Calculated properties

| Formula | Space group | Method | Remark | ΔH_mix relative to MgP4 (P21/c) and MgAs4 (P21/c) [meV/atom] |
|---|---|---|---|---|
| MgAs3P | Pc | r2SCAN+rVV10 | doubtful: it includes the strain energy of another functional's geometry | 22.49 |
| MgAs2P2 | P2_1/c | SCAN+rVV10 | doubtful: it includes the strain energy of another functional's geometry | 41.01 |